DFT results

ditantalum carbide in No. 164, Nᵢ, lowest-energy site, N coordinated by 6 Ta and 2 C | r2SCAN meta-GGA | lowest of the three local vibrational mode energies of N (host atoms fixed) 68 meV | ħω_2 of N in the frozen host (ω1 ≤ ω2 ≤ ω3) 68 meV | highest vibrational mode energy ħω of N (host atoms fixed) 74 meV